DFT results

Compound, Space group, Case, experiment, Functional, Result
CaYPd2, "P4/mmm, No. 123", -, -, GGA-PBEsol, DOS near EF (about ±0.2 eV) 0.484 states/eV per atom; Fermi velocity averaged over the Fermi surface 5.954 10⁵ m/s; Voigt–Reuss–Hill shear modulus 30.78 GPa; VRH Young's modulus 80.60 GPa; elastic stiffness constant C11 113.9 GPa; elastic stiffness constant C12 54.25 GPa
ZrCuAuZn, "F-43m, No. 216", -, -, TM, DOS near EF (about ±0.2 eV) 0.367 states/eV per atom; Fermi velocity averaged over the Fermi surface 5.217 10⁵ m/s
Hg2SSe, I41/amd, at 2 GPa, -, optB88-vdW, DOS near EF (about ±0.2 eV) 0.468 states/eV per atom
ScNi4Au, "F-43m, No. 216", +3.6% uniaxial strain along [111], -, rev-vdW-DF2, DOS near EF (about ±0.2 eV) 1.083 states/eV per atom; strain energy 11.49 meV per atom; stress along the uniaxial loading direction (positive for tension) 7.558 GPa
Sr2Zn3, "P-3m1, No. 164", -, -, LDA (VWN), DOS near EF (about ±0.2 eV) 0.763 states/eV per atom
LuAg2In, "Fm-3m, No. 225", on the lattice of ScAg2In, -, HSE, DOS near EF (about ±0.2 eV) 0.246 states/eV per atom; Fermi velocity averaged over the Fermi surface 9.462 10⁵ m/s
ScNiSn, "F-43m, No. 216", -, -, HSE, DOS near EF (about ±0.2 eV) 0.725 states/eV per atom; Fermi velocity averaged over the Fermi surface 4.374 10⁵ m/s
ScPtCuIn, "F-43m, No. 216", on the lattice of ScPtPdIn, -, BEEF-vdW, DOS near EF (about ±0.2 eV) 0.573 states/eV per atom; Fermi velocity averaged over the Fermi surface 5.388 10⁵ m/s
NbAgNi4, F-43m, -, -, GGA-PBEsol, DOS near EF (about ±0.2 eV) 0.676 states/eV per atom; Voigt–Reuss–Hill shear modulus 103.4 GPa; VRH Young's modulus 268.4 GPa; elastic stiffness constant C11 335.0 GPa; elastic stiffness constant C12 164.2 GPa; elastic stiffness constant C44 117.5 GPa
Ta2CrIr, "P4/mmm, No. 123", at 4 GPa, -, TPSS, DOS near EF (about ±0.2 eV) 0.673 states/eV per atom; Fermi velocity averaged over the Fermi surface 3.880 10⁵ m/s
nickel, "Pm-3n, No. 223", -, "Ni (fcc, Fm-3m): ordered moment = 0.6 μB (for Ni, 0 K, neutron diffraction)", HSE, DOS near EF (about ±0.2 eV) 0.126 states/eV per atom; spin polarisation in the vicinity of the Fermi level 77.28 %; maximum local spin moment 1.107 μ_B
ruthenium monoboride, "Immm, No. 71", -, -, revTPSS, DOS near EF (about ±0.2 eV) 0.292 states/eV per atom; Fermi velocity averaged over the Fermi surface 6.405 10⁵ m/s; ΔE (vs. P-6m2 phase) 20.57 meV per atom
LaAuIn5, "P4/mmm, No. 123", -, -, LDA, DOS near EF (about ±0.2 eV) 0.418 states/eV per atom
La2AlSi2, "Immm, No. 71", -, -, HSE03+SOC, DOS near EF (about ±0.2 eV) 0.578 states/eV per atom
Mg6Si2N, "Fm-3m, No. 225", -, -, BLYP, DOS near EF (about ±0.2 eV) 0.435 states/eV per atom
Ag2SnGeAs2, "P1, No. 1", on the lattice of Au2SnGeAs2, -, TASK, DOS near EF (about ±0.2 eV) 0.106 states/eV per atom